Calculated properties

[r²SCAN] Ir1 Ru3 in Pmmn, (1 0 0) surface plane, slab thickness = 8.5 Å: work function Φ = 5.2 eV
[rVV10] Ag1 P2 S6 V1 in P2/c, 2D sheet, 1-layer-thick film (remark: not the ground state): CBM depth below vacuum = 5.6 eV
[HSE] Ti2Mo in I4/mmm, Zr substituting for Ti, 1 in 18: substitution energy E_sub = 0.0 eV
[HSE] Al6 Co5 Cu1 in Cmmm (remark: doubtful: it includes the strain energy of another functional's geometry): formation energy = -0.5 eV atom⁻¹
[r²SCAN] Zr2Co2Ga in C2/m: computed energy band gap = 0.0 eV
[r²SCAN] Cs1 S2 Yb1 in R-3m: mean atomic volume = 28 Å³ per atom
[BEEF-vdW] GaBAs2 in P3m1, Se substituting for As (site 3 of 6), 1 in 24 (remark: doubtful: the moment doesn't fit the electron count, so bands are partly filled on this k-mesh): total spin magnetic moment of the cell = 0.555 μB, highest spin magnetic moment among all atomic sites = 0.056 μB
[r²SCAN] Co1 Zr4 in Ibam, (0 1 0) surface plane, slab thickness = 18.9 Å: DOS near EF (about ±0.2 eV) = 1.095 states/eV per atom
[GGA-PBEsol] B1 Fe1 Ir1 in Fdd2: mean atomic volume = 11 Å³ per atom
[r2SCAN+D3(BJ)-ATM] rutile (titania): computed max. energy gap near EF = 2.220 eV, computed occupied-unoccupied gap = 2.220 eV; vs experimental value: band gap 3.0 eV (rutile, bulk)
[r²SCAN] hexagonal YH₃O₃, (0001) surface plane, slab thickness = 8.7 Å: IP = 5.6 eV
[HSE] O8 Ti1 Zr3 in Cmmm: formation energy = -3.4 eV atom⁻¹
[GGA-PBEsol] Ba1 Co1 Mn1 P2, (100)-oriented film, with a thickness of about 8 Å: magnetic moment = 0.4 μB per atom
[GGA-PBEsol] Au8Zn2Sn in C2/m, (001) surface, 12.8 Å film (remark: doubtful): DOS near EF (about ±0.2 eV) = 0.263 states/eV per atom
[DFT-LDA] Cu1 Ga4 Ni1 in Fmmm, Zn_Ni, 1 out of 4: DOS near EF (about ±0.4 eV) = 0.397 states/eV per atom
[r2SCAN+SOC] Au1 Pd5 in C2/m, (0 1 0) surface plane, slab thickness = 8.3 Å: work function Φ = 4.6 eV
[optB88-vdW] As1 Se5 Y6 in C2/m, neutral Oᵢ, 36-atom supercell: DOS near EF (about ±0.4 eV) = 0.415 states/eV per atom
[GGA-PBEsol] Co2 Ni5 Pt5 in C2/m, neutral V_Co, 36-atom supercell, elemental reference states: ΔEf = 1.6 eV
[HISS] Al1 Ca2 Sc2 Zn7 in Pm, distant pair (remark: doubtful: it includes the strain energy of another functional's geometry): pair interaction energy (negative = attractive) = -0.017 eV
[r²SCAN] Au1 Ga1 Zr1 in F-43m: bulk modulus B = 129 GPa
[r2SCAN+rVV10] Cu4 In3 Pb3 Ti6 in Amm2 (remark: doubtful: the cell and its end members may not have kept one structure): excess enthalpy over a mechanical mixture of P-62m Ti₃Cu₂In₃ and P-62m Ti₃Cu₂Pb₃ = -6.058 meV/atom
[HSEsol] Co1 Ni2 Pt1 in P4mm, (1 1 0) surface plane, slab thickness = 7.4 Å: DOS near EF (about ±0.2 eV) = 0.267 states/eV per atom, spin polarisation in the vicinity of the Fermi level = -10.97 %, highest spin magnetic moment among all atomic sites = 2.224 μB
[HSEsol] Br1 Cs2 N3 in P4/mbm, (1 0 0) surface plane, slab thickness = 6.3 Å (remark: doubtful: it includes the strain energy of another functional's geometry): surface formation energy = 0.1 J/m2
[r²SCAN] Ge13 Sn3 in Cm: computed occupied-unoccupied gap = 0.000 eV